SiPh(OMe)3 adsorbed on hydroxylated anatase TiO2(001), with 4.7 terminal OH per nm², molecular adsorption, coverage 0.39 nm⁻²
functional: r2SCAN+rVV10
remark: the real surface's reconstruction is left out
adsorbate net charge from Bader analysis: 0.26 e
adsorbate-induced shift of the vacuum level: -0.46 eV